First-principles data

Formula  Space group  Theory  Remark  Energy of mixing from HfSe2 and TiSe2 in the Pca21 structure [meV/atom]
Ti₃HfSe₈  P1  sX-LDA  doubtful: it includes the strain energy of another functional's geometry  7.318